First-principles data

| Compound | Space group | Method | Result |
|---|---|---|---|
| FeTaTe2 | Cm | r²SCAN+rVV10 | electrostatic potential step across the monolayer 0.13 eV; layer thickness between outermost atomic planes 3.56 Å; strain ε of the layer when freed from the bulk 0.0 %; bulk interlayer spacing 6.82 Å; shortest interlayer contact 4.00 Å |
| SSeSn | P6_3mc | r²SCAN+rVV10 | electrostatic potential step across the monolayer 0.30 eV; layer thickness between outermost atomic planes 3.04 Å; strain ε of the layer when freed from the bulk -0.2 %; bulk interlayer spacing 6.12 Å; shortest interlayer contact 3.76 Å |
| germanium monotelluride | R-3m | r²SCAN+rVV10 | electrostatic potential step across the monolayer 0.06 eV; layer thickness between outermost atomic planes 1.55 Å; strain ε of the layer when freed from the bulk -3.1 %; bulk interlayer spacing 4.08 Å; shortest interlayer contact 2.95 Å |
| FO4Sb3 | Cc | r²SCAN+rVV10 | electrostatic potential step across the monolayer 2.59 eV; layer thickness between outermost atomic planes 7.31 Å; bulk interlayer spacing 9.99 Å; shortest interlayer contact 3.23 Å |
| BrCaSeTl | R3m | r²SCAN+rVV10 | electrostatic potential step across the monolayer 1.80 eV; layer thickness between outermost atomic planes 5.07 Å; strain ε of the layer when freed from the bulk -0.5 %; bulk interlayer spacing 8.03 Å; shortest interlayer contact 3.75 Å |
| AsP | R-3m | r²SCAN+rVV10 | electrostatic potential step across the monolayer 0.47 eV; layer thickness between outermost atomic planes 1.30 Å; strain ε of the layer when freed from the bulk -3.2 %; bulk interlayer spacing 3.77 Å; shortest interlayer contact 2.76 Å |
| SSeV | R-3m | r²SCAN+rVV10 | electrostatic potential step across the monolayer 0.36 eV; net magnetisation M of the isolated layer 1.05 μB per formula unit; layer thickness between outermost atomic planes 2.96 Å; strain ε of the layer when freed from the bulk 0.0 %; bulk interlayer spacing 6.03 Å; shortest interlayer contact 3.46 Å |
| AsGePSn | P3m1 | r²SCAN+rVV10 | electrostatic potential step across the monolayer 0.03 eV; layer thickness between outermost atomic planes 4.90 Å; strain ε of the layer when freed from the bulk -2.9 %; bulk interlayer spacing 6.89 Å; shortest interlayer contact 3.13 Å |